Simulation summary

compound	case	functional	remark	polarization estimated from nominal ionic charges [μC/cm²]
superlattice of alternating rutile TiO$_{2}$ and HfO$_{2}$ layers in the (100) orientation	1 and 1 cation planes in turn, stress-free, space group Cmm2, the ideal rutile cell's axes	LDA	not checked against measurements; the cell is polar, so this may be a frozen ferroelectric's response; undoped rutile TiO2 comes out much too soft	19.3
CaTiO$_{3}$ (perovskite, 8 f.u. cell, 2 Sn in place of Ti)	SQS, no configurational averaging, zero stress, space group: P21, pseudocubic axes: a ≤ b ≤ c	LDA	not checked against measurements; the cell is polar, so this may be a frozen ferroelectric's response; includes local shifts around the defects	1.2